SiMe3(NMe2) adsorbed on α-quartz SiO2(0001) with 9.7 geminal silanols per nm², coverage 0.70 per nm², intact; HSE06-D3//r2SCAN+rVV10 (remark: the same calculation in r2SCAN+rVV10 missed its lab check); E_slab+ads − E_slab − E_ads,free: -0.80 eV